Simulation summary

At the r2SCAN+U level, monoclinic ZnNi2O4 (Cm) shows an average net Bader charge per Zn atom of 1.36 e, an average net Bader charge per Ni atom of 1.45 e and an average net Bader charge per O atom of -1.07 e.